Simulation summary

Within r²SCAN, CsBaSi2NH6F22 in P1, no. 1 is found to have a volume of 13.8 Å³/atom.
LaAu3C3 in Cm, no. 8 was studied in r²SCAN, where its density equals 10.31 g/cm³, its energy above competing phases equals 45 meV/atom, its cohesive energy equals 5.69 eV/atom and its states at Fermi level equals 0.23 per eV per atom.
The (100) surface of BaSb2Te4 in Pnma was studied in r²SCAN, where its surface energy equals 0.25 J/m2.
TiBe6 in I4/mmm, no. 139 was studied in r²SCAN, where its density equals 2.63 g/cm³, its energy above competing phases equals 121 meV/atom, its cohesive energy equals 4.02 eV/atom and its states at Fermi level equals 0.31 per eV per atom.
Within HSE, As2Se3 in Pbcn, no. 60 is found to have a calculated least direct gap of 2.35 eV. In experiments on As2Se3 (phase not stated), the smallest direct gap is 2.0 eV (single crystal, 300 K, optical absorption).
Within r²SCAN+rVV10, GeSi2Te5 in P21/c, no. 14 is found to have a net magnetic moment of 0.00 μB/atom.
Ni3VO4(AsO4) in C2/m, no. 12 was studied in r²SCAN+U, where its volume equals 10.6 Å³/atom.
K12Ga5Ge7H41 in Pm, no. 6 was studied in r²SCAN, where its formation energy equals -0.22 eV/atom.
Within r²SCAN+rVV10, ZrSn2Se6 in P-31m, no. 162 is found to have a density of 5.56 g/cm³, an energy above competing phases of 75 meV/atom and a cohesive energy of 3.98 eV/atom.
Within r²SCAN, V2Mn3Ge in P-3m1, no. 164 is found to have a bulk modulus of 113 GPa.
Within r²SCAN, ReN in F-43m, no. 216 is found to have a net magnetic moment of 0.00 μB/atom.
Within r²SCAN, BaSn2AsN in Pna21, no. 33 is found to have a formation energy of -0.50 eV/atom.